DFT results

Task: estimate the r²SCAN result for Pd3Ag4 (010) (Immm, #71) (4.0 Å slab).
Answer: mean nearest-neighbour (NN) spacing 2.773 angstrom, slab thickness between the outermost nuclei 2.634 angstrom and minimum distance between any two atoms 2.772 angstrom

When undoped SnSe2 (P-3m1) is measured, the band gap is 1.03 eV.
Task: estimate the HSE06 result for Mo at the Sn position in 1T-SnSe2 (1/9 substitution).
Answer: calculated maximum bandgap in the neighbourhood of the Fermi energy 0.249 eV and calculated E_gap (HOMO-LUMO) 0.000 eV